First-principles data

Compound & Symmetry & Case & Method & Smallest-magnitude principal value of the ¹⁷O hyperfine tensor [MHz] & Principal component of A(¹⁷O) with the second-largest magnitude [MHz] & ¹⁷O principal hyperfine coupling constant (largest in magnitude) [MHz] & Core correction A$_{1c}$ to the ¹⁷O Fermi-contact hyperfine coupling [MHz] \\
\hline
α-quartz SiO$_2$ & P3$_2$21 & silicon vacancy paired with interstitial hydrogen (V$_\text{Si}$–H$_\text{i}$), charge 0, spin 1/2, about C1 symmetry, nucleus: O with 1 O at 1.33 Å, part of the defect and with the most spin & HSE06 hybrid DFT & 77.0 & 78.1 & -289 & 102 \\
monoclinic HfO$_2$ & - & interstitial nitrogen (N$_\text{i}$), charge 0, spin 1/2, about C1 symmetry, nucleus: O with 3 Hf at 2.04 to 2.10 Å, 3.7 Å from the atom with the most spin & HSE06 hybrid DFT & -0.70 & -0.78 & -4.35 & 0.77 \\